DFT results

compound & space group & case & method & result \\
\hline
MgZn2-type ScRu₂ & - & - & DFT (r2SCAN) & net magnetic moment μ 0.00 Bohr magnetons per atom \\
Zr4Re3 & P6/mmm & (0001) surface & DFT (r2SCAN) & adsorption energy E_ads of H at the r2SCAN level -0.93 eV \\
Ca3AlAs3 & Pnma & - & hybrid DFT (HSE06) & calculated band gap Eg 1.35 eV \\
Mg₄Rh₇Ge₆ & No. 229 & - & DFT (r2SCAN) & V/N 15.5 Å^3/atom \\